First-principles data

Compound, Symmetry, Case, Method, Remark, Result
Li4SO, "P4/mmm, tetragonal", -, PET-OMat-S+D3(BJ) (machine-learned potential), doubtful: the cell and its end members may not have kept one structure, energy relative to the composition-weighted average of Li2O and Li2S in their Fm-3m forms 119.4 meV atom⁻¹
ordered Sc0.5Al0.5N, "C2/m, monoclinic", -, mBJ, -, theoretical VBM–CBM gap 1.74 eV
strontium copper phosphide SrCuP, "P6_3/mmc, hexagonal", "substitutional sulfur on the phosphorus site, substitution level 1/8", r2SCAN, doubtful, density of electronic states g(E) within roughly 0.4 eV on either side of the Fermi level 0.204 states/eV per atom
Al4Se3S, P3m1, "Zn substituting for Al (site 4 of 4), 1 in 16", MACE-MPA-0+D3(BJ) (machine-learned potential), -, energy of substitution 0.73 eV